Calculated properties

| Formula | Symmetry | Case | Method | Remark | Result |
|---|---|---|---|---|---|
| aqueous Si-N bond cleavage of Si(NH2)2-NH in the Si(NH2)2NH(SiH2NH)3 ring (silicon nitride cluster model) by HF with H3O⁺ | - | 3 more waters included explicitly, 1 mol dm⁻³ etchant with its components already associated, proceeds associatively | ωB97M-V/C-PCM//B3LYP-D4 | this method missed its lab check; another path, with a much lower barrier, may be taken instead; ωB97M-V's Si-N barriers are far below those from measured etch rates | maximum Gibbs energy rise from the reactants or any minimum to a later transition state at 25 °C 41.4 kJ mol⁻¹; log₁₀(k_TST/s⁻¹) per bond (25 °C, [preassociated etchant] = 1 M) 5.5 |
| an α-In2Se3-type monolayer of Al2O3 | - | in a form that is polar, but stacked as AbBaC, on its own relaxed lattice | LDA | not checked against measurements | energy relative to the polar form 6.92 meV per 5-atom cell |
| 5-atom rhenium nucleus on clean WC(0001) (W-terminated) | - | unreacted on the surface | PBEsol | the same calculation in r2SCAN+rVV10 missed its lab check | energy of the heaped or upright form relative to the flat-lying form 1.21 eV |
| tungstenite (WS2) | P6_3/mmc, No. 194 | nearest-neighbor H_i–Mo_W pair, 2H polytype, at the measured lattice, charge -1, Cs symmetry, local vibrational mode: the highest of 4, mainly a stretch of S-H | PBEsol | rough, as the stretch pulls hard on its neighbours | harmonic frequency ω 1376 cm-1 |
| fluorinated monoclinic ZrO2(-111), with 18.0 F per nm² | - | ligand transfer F* + SiCl(CH3)3 → Cl* + SiF(CH3)3, which hands Cl to a top Zr atom (originally bonded to 5 F and 3 O), 1.33 nm² cell | rev-vdW-DF2//r²SCAN+rVV10 | r2SCAN+rVV10 missed its lab check on barriers; a lower path may exist; the starting site has a lower form; the surface is metastable, as it has a lower form | activation barrier relative to the adsorbed state 1.05 eV; transition-state energy relative to the separated reactants 0.57 eV; reverse barrier from the adsorbed products 0.94 eV |
| hexagonal SiC | P6_3mc, No. 186 | Si-site Ti at an a-type TED, 4H form, slip vector 1/3⟨11-20⟩ on (1-100), line sense along [0001], best core structure found by energy, defect repeat distance along the line 10.1 Å | HSE06 on r²SCAN geometries | the same calculation in r2SCAN missed its lab check in Si; may not be converged with the cell's size; a better reconstructed core would probably bind less | dislocation binding energy for a Fermi level 0.97 eV above the valence band maximum, positive if attractive 2.60 eV; dislocation binding energy for a Fermi level 1.89 eV above the valence band maximum, positive if attractive 2.75 eV |
| reactant complex of the gas-phase oxidative addition MoHCp(CO)2 + SiH2Cl2 → MoH(SiH2Cl)CpCl(CO)2 | - | S = 0 | ωB97M-V//ωB97X-D3(BJ) | not checked against measurements | H_rel (298 K, separated reactants as zero) -162.1 kJ mol⁻¹ |
| CuAu-I ordered In0.5Ga0.5As | P-4m2, No. 115 | Pd_Ga, spin state with total moment 0 μB for defect charge +1 and 1 μB for defect charge 0 | DD-r²SCAN | from an extrapolated curve; such barriers missed their lab check, and real ones can be far lower | classical electron trapping barrier from configuration-coordinate potential energy curves, defect charge +1 before capture 0.79 eV |
| aqueous Si(OH)3-OPO(OH)2 + H3PO4 reaction (Si–O cleavage, cluster model of phosphosilicate glass) | - | 3 additional explicit water molecules, 1 M etchant, associative mechanism | ωB97M-V/C-PCM//B3LYP-D4 | this method missed its lab check | ΔG(separated reactants → product complex) at 25 °C -17.8 kJ mol⁻¹ |
| one Sc atom filling a single Ni vacancy 1.7 Å beneath the Ni/Si-terminated (111) facet of NiSi | - | lattice constants ordered b < a < c, scandium displaced from the site upon relaxation | r²SCAN+rVV10 on rescaled rev-vdW-DF2 geometries | the same calculation in rev-vdW-DF2 missed its lab check on pure metals; a host atom moved far off its site; metastable, as a structure with a displaced host atom lies lower; reference state: metastable, as a structure with a displaced host atom lies lower | E_seg (vs. equivalent site 4.0 Å deep, negative when this site is preferred) -1.56 eV |
| Si0.5Ge0.5(100) surface with OH on the Si atom and H on the Ge atom of every dimer, on alternating sides of the dimer row | - | etch step (*Ge)(*GeH)(*Si)Si(OH) + HCl(g) → (*Ge)(*Si)SiCl(OH) + *GeH2 (HCl breaking the Si-Ge dimer bond), central Si, starting bonds to O/Si/Ge/Ge = 1.66/2.36/2.40/2.46 Å, dissociation of the 2.46 Å bond, 1.22 nm² per cell | r²SCAN+rVV10 | one random arrangement of the alloy | zero-point vibrational energy (ZPVE) correction to the pre-reaction adsorption energy 0.06 eV; vibrational zero-point correction to the product energy with respect to the infinitely separated reactants 0.07 eV |
| amorphous InZnO_x (In/Zn = 1/5) | - | O atom (neighbours Zn at 1.98 Å (which has 4 O), Zn at 2.00 Å (4 O), In at 2.08 Å (5 O), In at 2.29 Å (6 O)), melt-quench model no. 5, without defects | r²SCAN ΔSCF | not checked against measurements; a learned potential made the glass | ΔBE(O 1s) relative to the O mean in the defect-free film -0.21 eV |
| substitutional C on an O site with added F near the amorphous Al2O3/amorphous InGaZnO4 interface | - | 1.2 Å deep in a-InGaZnO4, measured from interface 1 | r2SCAN | one site in one model; one charge is only metastable; the glass itself may hold the carrier; the defect moves or rebonds away from this site; includes a wider rearrangement of the stack; its depth differs with its charge; the same calculation in HSE06 missed its lab check | defect level (+1/0) above E_V of a-InGaZnO4 1.85 eV |
| dissociation step *RuH(PF3)4 → *RuH(PF3)3 + *PF3 on the (110) facet of RuAl terminated by both Al and Ru | - | - | optB88-vdW//rev-vdW-DF2 | this method puts whole depositions too far uphill | reaction energy for separately adsorbed reactants and products -1.01 eV |
| zb-Zn0.67Mg0.33O:Ca with Ca on 8.33% of cation sites | - | cell and ions relaxed to zero stress, single Zn28Mg16Ca4O48 SQS cell | PBEsol | not checked against measurements | unit-cell edge length a 4.601 Å |
| a-In–Ga–Zn–O with cation ratio In:Ga:Zn = 2:1:3 | - | O atom (bonded to 2 In and 1 Zn; to 3 In and 1 Zn without the defect; 2.86 Å from the defect) at an O vacancy (charge +2; the missing O was bonded to 2 In and 1 Zn; nearest metals Zn at 2.4 Å, Zn at 2.6 Å, In at 2.7 Å, In at 3.0 Å and In at 3.1 Å) | r2SCAN | such values missed their lab check; a learned potential made the glass | ¹⁷O quadrupolar coupling constant C_Q 2.90 MHz; quadrupolar asymmetry parameter η_Q 0.79 |
| substitutional N on the O site in amorphous Ga-Zn-O (Ga:Zn = 1:2) | - | O site originally coordinated by two Ga at 1.86 and 1.88 Å and one Zn at 1.96 Å | DD-PBE0 | a learned potential made the glass; not checked against measurements, and a related check on crystals missed; a single hole may be bound too weakly; one site in one model | donor ionization energy (+1/0) 2.18 eV; charge-state transition level (0/-1) under the CBM 1.69 eV; charge-state transition level (+1/0) referenced to the VBM 1.80 eV; acceptor ionization energy (0/-1) 2.29 eV |
| product complex of the vapor-phase ligand redistribution RhCl3 + BBr3 → RhBrCl2 + BBr2Cl | - | S = 0 | ωB97X-D3(BJ) | a ground state's spin is unsure | entropy difference ΔS vs. free reactants (298 K, 1 bar) -186.7 J/(mol K) |
| alpha-quartz SiO2 | P3221 | Ge on Si's site next to Zr on Si's site, charge -1, spin 1/2, about C1 symmetry, nucleus: O with 1 Si at 1.59 Å and 1 Ge at 1.83 Å, 1.83 Å from the atom with the most spin | PBEsol on HSE06 geometries | a lower, rearranged state exists | ¹⁷O hyperfine coupling (A_xx + A_yy + A_zz)/3 -132 MHz; A_dip(¹⁷O) (A∥ = A_iso + 2A_dip) -20.0 MHz; ¹⁷O quadrupole coupling constant -4.44 MHz; ∫(ρ↑ − ρ↓) dV over the atom's Voronoi cell 0.134 electrons |
| a-In–Ga–Zn–O with cation ratio In:Ga:Zn = 1:3:2 | - | Ga atom (neighbours O at 1.86, 1.88 and 1.92 Å; H at 1.57 Å; nearest metal Zn at 2.85 Å; 1.57 Å from the defect) at an O vacancy holding two H (charge 0; as two H on metals; the missing O was bonded to 2 Ga and 2 Zn; nearest metals Zn at 1.9 Å, Ga at 2.0 Å, Ga at 2.1 Å, Zn at 2.4 Å and Zn at 3.4 Å) | HSE06 on r²SCAN geometries | such values missed their lab check; a learned potential made the glass | ⁷¹Ga NMR quadrupolar coupling parameter C_Q 23.2 MHz; quadrupolar asymmetry parameter η_Q 0.84 |
| CH3O adsorbed on Mo(321) precovered with 2.7 CH2CHCH2 per nm² | - | 1.11 nm² cell | rev-vdW-DF2 | the layer rearranges into a higher form than its reference, and a lower one may exist | shortest O–Mo bond length between adsorbate and surface 2.10 Å; C–H bond distance in the adsorbate 1.10 Å; C–O bond distance in the adsorbate 1.43 Å |
| one titanium atom adsorbed on a 1T-phase ZrS2 monolayer | - | - | transition-state theory on HSE06//r²SCAN+rVV10 with r²SCAN+rVV10's prefactor | the same calculation in r2SCAN+rVV10 missed its lab check on barriers; the program warned about an electronic state; may depend on the cell and k-mesh | hopping rate per path in the easiest direction at 25 °C 4.5e-05 s⁻¹; hopping rate per path in the easiest direction at 100 °C 0.13 s⁻¹; hopping rate per path in the easiest direction at 250 °C 1100 s⁻¹; hopping rate per path in the easiest direction at 400 °C 170000 s⁻¹ |
| Si-I | - | nearest-neighbor C_i–Te_Si pair, spin state with total moment 0 μB for defect charge +2 and 1 μB for defect charge +1 | r2SCAN | this method missed its lab check | charge-state transition level (+2/+1) referenced to the VBM 0.09 eV; charge-state transition level (+2/+1) under the CBM 0.68 eV |
| O vacancy with added N near the interface of amorphous Al2O3 on ZnO(11-20) | - | within ZnO, 0.5 Å from interface no. 1 | HISS | one site in one model; not checked against measurements | detachment energy of nitrogen as a free atom, with the charge state staying at +2 1.87 eV; detachment energy of nitrogen as a free atom, with the charge state staying at +1 3.41 eV; detachment energy of nitrogen as a free atom, with the charge state staying at 0 4.53 eV; binding energy with respect to free atomic nitrogen for a mid-gap Fermi level in ZnO (positive means favourable) 2.60 eV; energy cost of removing the bound N as a free atom with E_F at the conduction band edge of ZnO 6.36 eV |